{"compound": "substitutional nitrogen impurity (N_O) in amorphous InGaZnO₄ prepared by melt quenching at 3 K/ps", "system": "O site with d(O–Ga) = 1.85 Å and d(O–Zn) = 2.03, 2.07, 2.09 Å in the defect-free cell, εF at CBM, μ = ½E(N₂) and ½E(O₂)", "method": "HSE", "remark": "a learned potential made the glass; not checked against measurements, and a related check on crystals missed; a single hole may be bound too weakly; one site in one model; includes a lasting rearrangement of the glass", "formation energy of the defect in the 0 charge state [eV]": 4.69}
{"compound": "α-cristobalite SiO₂(101) with OSiMe3 and OH coverages of 2.4 and 2.4 nm⁻²", "system": "F atom (in C4F6; bonded to C; F-C 1.31 Å; one of 3 alike) of reacted hexafluorobutadiene (turned into C5H3F6 (with CH3 from the slab, on Si)), adsorption density 0.61 nm⁻²", "method": "r2SCAN ΔSCF on r2SCAN+rVV10 geometries", "remark": "its lab check passed, but had no case like this; one of several forms of this termination; other products may be lower", "F 1s core-level binding energy (CLBE, from the surface's pre-adsorption vacuum level, aligned to one measured peak) [eV]": 693.10}
{"compound": "a free-standing (001) film of 12 cation layers cut from polar orthorhombic (Pca21) ZrO2", "system": "polar axis c, 1×2 cell, with 1 × (O²⁻ added on the positive face and O²⁻ taken off on the negative face) per 53 Å² cell", "method": "one-shot HSE06 on r2SCAN+rVV10 orbitals and geometries", "remark": "not checked against measurements; rough, as the bare film leaves this phase", "per-pair energy of adding charges to the surfaces of the bare film (negative means energetically favourable) [eV]": 2.164}
{"compound": "a-In–Ga–Zn–O with cation ratio In:Ga:Zn = 1:1:4", "system": "Ga atom (bonded to 4 O; 3.26 Å from the defect) at interstitial H (charge -1; as a hydroxyl; nearest metals Zn at 2.4 Å, Zn at 2.5 Å, Ga at 2.5 Å, Ga at 2.8 Å and In at 3.2 Å)", "method": "HSE06 on r2SCAN geometries", "remark": "such values missed their lab check; a learned potential made the glass; it may ionize in a larger cell; metals trap two of the electrons, and in HSE06 such forms are almost never as stable as charge +1; includes a lasting rearrangement of the glass", "C_Q(⁷¹Ga) [MHz]": -10.0}
{"compound": "gaseous Si(OEt)", "system": "name: ethoxosilicon", "method": "binary-encounter-Bethe (BEB) theory on Hartree-Fock orbitals with an ωB97M-V threshold", "remark": "not checked against measurements", "maximum total EI cross section [Å²]": 10.4, "electron kinetic energy at the ionisation cross-section peak (E_peak) [eV]": 69}
{"compound": "a-HfO₂ with 6.7 F/nm²", "system": "reaction Hf* + 4 F* + 4 Hhfac(g) → Hf vacancy + Hf(hfac)4(g) + 4 HF(g) at a top Hf atom (originally bonded to 5 F and 1 O), simulation cell with a 1.19 nm² cross-section parallel to the surface", "method": "HSE06-D3(BJ)//r2SCAN+rVV10", "remark": "r2SCAN+rVV10 missed its lab check on which materials etch; one patch of a glass that a learned potential made; the surface is metastable, as it has a lower form", "energy of the overall reaction per atom removed [eV]": 3.45}
{"compound": "a-Ta₂O₅ (4.7 OH/nm²)", "system": "tricarbonyl(trimethylenemethane)ruthenium adsorbed on a full inhibitor layer of ethanol (bound by EtOH + OH* → C2H5O* + H2O; 4.7 per nm²), cell footprint 1.27 nm²", "method": "ωB97M-V//r2SCAN+rVV10", "remark": "not checked against measurements; one patch of a glass that a learned potential made; the slab has a lower form", "E_ads of the molecule (negative = bound) [eV]": -0.58}
{"compound": "adsorbed layer of SiH on Si-terminated NbSi₂(10-12)", "system": "1.53 nm² of surface per periodic cell", "method": "RPBE//rev-vdW-DF2", "remark": "not checked against measurements; the surface itself rearranges; at best metastable in rev-vdW-DF2", "average formation energy per adsorbed species at 15.0 per square nanometre, relative to SiH₄ and H₂ in the gas phase [eV]": 0.27}
{"compound": "zinc-blende SiGe", "space_group": "#216", "system": "Coᵢ, ordered alloy, at the energy minimum of the migration path", "method": "r²SCAN", "remark": "a rival form or path lies close; not checked against measurements", "relaxation volume of the defect with charge +1, electron chemical potential at the VBM [Å^3]": 4.7, "relaxation volume for q = +1, EF at the CBM [Å^3]": 1.9}
{"compound": "bare TiN(100) surface", "system": "reaction BuCN → C5H8N* + H* (by C-H scission, on the surface's metal atoms; BuCN = pentanenitrile), 10 Pa gas pressure, 1.16 nm² cell", "method": "transition-state theory on optB88-vdW//r2SCAN+rVV10", "remark": "r2SCAN+rVV10 missed its lab check on sticking probabilities", "activation energy of the reaction from the adsorbed state, from the local Arrhenius slope at 250 °C [eV]": 1.27, "decadic logarithm of the rate coefficient in s⁻¹ for reaction out of the adsorbed state at 250 °C": 0.4, "log10 of the rate constant of the reverse reaction in s⁻¹ at 250 °C": 2.0, "log10 of the reactive uptake coefficient at 250 °C": -7.9}
{"compound": "Cu(iPr-amd) adsorbed on Cu(111)", "system": "iPr-amd: N,N'-diisopropylacetamidinate", "method": "detailed balance with unit sticking on RPBE//rev-vdW-DF2", "remark": "the same calculation in rev-vdW-DF2 missed its lab check on binding energies", "log10 of the rate constant for desorption in s⁻¹ at 200 °C": 7.7, "log10 of the rate constant for desorption in s⁻¹ at 300 °C": 9.7, "log10 of the rate constant for desorption in s⁻¹ at 400 °C": 11.1}
{"compound": "Hf₀.₅Zr₀.₅O₂:B (12.5 cat%) in the monoclinic P21/c phase with compensating V_O on 3.12% of sites", "system": "σ = 0, single SQS configuration, Hf₁₄Zr₁₄B₄O₆₂", "method": "HSE06 on r2SCAN+rVV10 geometries", "remark": "not checked against measurements", "calculated electronic band gap (counting any defect levels) [eV]": 5.4}